DFT (PBEsol) gives Hg incorporated on the Al sublattice (12-fold site) in Au<sub>7</sub>Al<sub>5</sub> (space group #12) (1 out of 15) a substitutional energy of 1.13 eV.
r2SCAN meta-GGA gives Se incorporated on the S sublattice in MgHgZn<sub>2</sub>S<sub>4</sub> (space group #121) (1 out of 16) a substitutional energy of 0.29 eV.
MACE-MPA-0+D3(BJ) (machine-learned potential) predicts that C substituting for O in Zn2SiO4 (space group I-42d) (1 in 16) has a substitutional energy of 7.16 eV.
DFT (PBEsol) predicts that Pb substituting for Sn in SnGe5Si2 (space group I-4) (1 in 5) has a substitutional energy of 0.65 eV.
r2SCAN meta-GGA gives Br incorporated on the I sublattice in Cs<sub>2</sub>CaCl<sub>2</sub>I<sub>2</sub> (space group #139) (1 out of 10) a substitutional energy of -0.49 eV.
HSE06 hybrid DFT predicts that Zn incorporated on the In sublattice (site 1 of 6) in Au<sub>5</sub>Ag<sub>4</sub>In<sub>6</sub> (space group #8) (1 out of 18) has a substitutional energy of 0.51 eV.
PBEsol+D3(BJ) predicts that As substituting for S in KHS (space group Cmcm) (1 in 8) (remark: doubtful: it includes the strain energy of another functional's geometry) has a substitutional energy of 3.15 eV.
r2SCAN meta-GGA predicts that Ga incorporated on the Zn sublattice (6-fold site) in Au<sub>6</sub>Zn<sub>8</sub>Sn (space group #148) (1 out of 16) (remark: doubtful: it includes the strain energy of another functional's geometry) has a substitutional energy of 0.08 eV.
r2SCAN meta-GGA gives Ni incorporated on the Pt sublattice in LaPt<sub>4</sub>Ag (space group #216) (1 out of 16) a substitutional energy of 0.75 eV.
DFT-LDA gives Au incorporated on the Ir sublattice in Mg<sub>2</sub>Ir<sub>2</sub>Si (space group #12) (1 out of 12) (remark: doubtful: it includes the strain energy of another functional's geometry) a substitutional energy of 1.14 eV.
r2SCAN meta-GGA predicts that Zn substituting for Fe in FeRh2Pt9 (space group P4/mmm) (1 in 4) has a substitutional energy of -0.35 eV.
rev-vdW-DF2 predicts that As incorporated on the Ge sublattice (5-fold site) in LaRuGe<sub>3</sub> (space group #107) (1 out of 15) (remark: doubtful: it includes the strain energy of another functional's geometry) has a substitutional energy of -0.44 eV.
MACE-MPA-0 (machine-learned potential) gives Ir substituting for Al in beta-Al2TiO5 (space group Cmcm) (1 in 12) a substitutional energy of 7.25 eV.
DFT-LDA predicts that Cd substituting for In in AuCu4In (space group F-43m) (1 in 4) (remark: doubtful: it includes the strain energy of another functional's geometry) has a substitutional energy of 0.16 eV.
DFT-LDA predicts that S incorporated on the Te sublattice (next to 3 Cu and 1 Sn) in Cu<sub>2</sub>SnTe<sub>3</sub> (space group #8) (1 out of 15) (remark: doubtful: it includes the strain energy of another functional's geometry) has a substitutional energy of -0.72 eV.
HSE06 hybrid DFT predicts that Ge incorporated on the Si sublattice in SrSiO<sub>3</sub> (strontium metasilicate) (space group #33) (1 out of 8) has a substitutional energy of 3.75 eV.
HSE06 hybrid DFT gives Ni incorporated on the Zn sublattice in Hf<sub>3</sub>ZnO (space group #63) (1 out of 6) a substitutional energy of -0.38 eV.
optB88-vdW gives a Cl substitutional on O (Cl_O) in rhombohedral Ba2LaRuO6 (space group R-3) (substituted fraction x = 1/18) (remark: not the ground state; doubtful: it includes the strain energy of another functional's geometry) a substitutional energy of 1.24 eV.
WC predicts that Al incorporated on the Sc sublattice in delafossite ScCuO<sub>2</sub> (space group #166) (1 out of 7) (remark: doubtful: it includes the strain energy of another functional's geometry) has a substitutional energy of 1.70 eV.
r2SCAN+rVV10 gives Pd incorporated on the Ni sublattice (4-fold site) in Sr<sub>2</sub>IrNi<sub>3</sub>Sn<sub>4</sub> (space group #115) (1 out of 12) a substitutional energy of -1.01 eV.
MS-PBEl gives Ag substituting for Cd (site 2 of 5) in Cd5Zn3S8 (space group P3m1) (1 in 15) (remark: doubtful: it includes the strain energy of another functional's geometry) a substitutional energy of 1.99 eV.
PET-OMat-S (machine-learned potential) predicts that Sc incorporated on the Hf sublattice (14-fold site) in Hf<sub>6</sub>BGe<sub>2</sub> (space group #157) (1 out of 18) has a substitutional energy of 0.18 eV.
optB88-vdW predicts that S incorporated on the Se sublattice (3-fold site) in BiSb<sub>5</sub>Se<sub>2</sub>Te<sub>7</sub> (space group #156) (1 out of 6) (remark: doubtful: it includes the strain energy of another functional's geometry) has a substitutional energy of -0.10 eV.
HSE06 hybrid DFT predicts that Zr incorporated on the Nb sublattice in Sr<sub>2</sub>AlNbO<sub>6</sub> (strontium aluminum niobate) (space group #225) (1 out of 4) (remark: doubtful: it includes the strain energy of another functional's geometry) has a substitutional energy of 1.54 eV.
r2SCAN+D4 gives Ga incorporated on the Zn sublattice (5-fold site) in Sr<sub>3</sub>Ag<sub>3</sub>Zn<sub>8</sub> (space group #12) (1 out of 16) (remark: doubtful: it includes the strain energy of another functional's geometry) a substitutional energy of -0.41 eV.
DFT (PBEsol) predicts that W incorporated on the Sc sublattice in ScVFe<sub>4</sub> (space group #216) (1 out of 4) (remark: doubtful) has a substitutional energy of 0.70 eV.
PET-OMat-S (machine-learned potential) predicts that Se incorporated on the I sublattice (site 2 of 2) in K<sub>2</sub>ScTlI<sub>6</sub> (space group #146) (1 out of 24) has a substitutional energy of 1.35 eV.
r2SCAN+SOC gives Zn substituting for B (next to 3 As and 1 P) in B4NP2As (space group Cm) (1 in 16) a substitutional energy of 2.39 eV.
r2SCAN+rVV10 predicts that Fe incorporated on the Nb sublattice in A15 triniobium germanide (1 out of 24) has a substitutional energy of 0.87 eV.
r2SCAN meta-GGA predicts that Ag substituting for Zn (site 2 of 3) in Sr2AuZn4Sn3 (space group C222) (1 in 12) has a substitutional energy of 0.03 eV.
HSE06+D3(BJ) gives As incorporated on the Sb sublattice (next to 3 Se and 3 Te) in Sb<sub>2</sub>Se<sub>2</sub>Te (space group #160) (1 out of 14) (remark: doubtful: it includes the strain energy of another functional's geometry) a substitutional energy of 0.40 eV.
PET-OMAD-S (machine-learned potential) gives As substituting for N in LaCN2F (space group Cmcm) (1 in 20) a substitutional energy of 2.07 eV.